Calculated properties

[r2SCAN+rVV10] trigonal MgAl2C2(10-11)/α-SeO2(100) junction: work per unit area to separate the interface into two free surfaces = 1.10 J m-2, closest atomic contact across the interface = 1.82 Å, interfacial dipole energy = -1.89 eV
[r2SCAN+rVV10 with HSE06 band edges] fcc Pd(111) on a rhombohedral GeTe(11-20) substrate (remark: this method failed a lab check: a barrier's change between two metals on one substrate): n-type barrier height = 0.634 eV
[r2SCAN+rVV10] fcc Pt(110)/trigonal CaI2(0001) junction: closest atomic contact across the interface = 2.63 Å, interfacial dipole energy = 1.15 eV
[r2SCAN+rVV10] C49 ZrSi2(010)/pyrochlore Bi2Ir2O7(100) junction: work per unit area to separate the interface into two free surfaces = 4.32 J m-2, closest atomic contact across the interface = 1.89 Å, contact potential difference Φ(film) − Φ(substrate) = 0.0513 eV
[r2SCAN+rVV10] Mg(OH)2/InSe bilayer: adhesion energy = 11.8 meV/Å^2, van der Waals gap = 2.49 Å, interface dipole potential step = -0.137 eV
[DFT-HSE06] tetragonal yttrium pyrogermanate: calculated E_g^dir = 5.83 eV, calculated band gap including spin-orbit coupling = 5.82 eV
[r2SCAN with HSE06 band edges] Hf3Si2/ZnTe(110) (remark: this method failed a lab check: a barrier's change between two contacts on one III–V crystal; this method failed a lab check: a barrier's change between two nitrides or other such compounds on Si or Ge): n-type barrier height = 0.903 eV, p-type barrier height = 1.06 eV
[a dielectric-dependent hybrid with spin–orbit coupling] β-Al1.5In0.25Ga0.25O3/β-(AlxGa1−x)2O3 (x = 0.375) interface, strained to β-Al1.5In0.25Ga0.25O3 (001): CBO (second layer − the first layer) = -0.221 eV, calculated E_g(first layer) = 6.34 eV, calculated E_g(second layer) = 5.93 eV